1. CdBeS2 (space group I-42d): HSE06 with spin-orbit coupling where it matters, averaged at 300 K, over all directions average effective mass of holes with the HSE06 hybrid functional 0.84 m0
2. Sm2O2S(0001) (P-3m1) on MoTe2(0001) (P6_3/mmc): r2SCAN+rVV10 work per unit area to separate the interface into two free surfaces 0.388 J/m^2, shortest interatomic distance across the interface 3.19 Å, interface dipole potential step ΔV -0.0767 eV
3. monolayer ZrSe3 on ZrTe2: r2SCAN+rVV10 with HSE06 band edges (remark: this method failed a lab check: a barrier's change between two contacts, against spectra) electron barrier height 0.450 eV, hole barrier height 0.774 eV
4. P-42m AgIn5Se8(001) on Pca21 PtGeSe(010): r2SCAN+rVV10 work per unit area to separate the interface into two free surfaces 0.607 J/m^2, shortest interatomic distance across the interface 2.75 Å, interface dipole potential step ΔV -0.425 eV
5. TaN(100) (Fm-3m) on BeS(100) (F-43m): r2SCAN+rVV10 (remark: this method failed a lab check: work of separation) work per unit area to separate the interface into two free surfaces 1.54 J/m^2
6. film of Ra(100) (Im-3m) on La2SiO5(100) (P2_1/c): r2SCAN+rVV10 with HSE06 band edges (remark: this method failed a lab check: a barrier's change between two metals on one substrate) electron barrier height 1.26 eV, hole barrier height 4.99 eV
7. Ti2AlC(0001) (P6_3/mmc) on Ti(0001) (P6_3/mmc): r2SCAN+rVV10 work per unit area to separate the interface into two free surfaces 4.41 J/m^2, shortest interatomic distance across the interface 2.68 Å, contact potential across the interface 0.134 eV
8. P4/mmm TiAl(101) on I-42d CuGaS2(103): r2SCAN+rVV10 with HSE06 band edges (remark: this method failed a lab check: a barrier's change between two metals on one substrate) electron barrier height 1.12 eV, hole barrier height 1.07 eV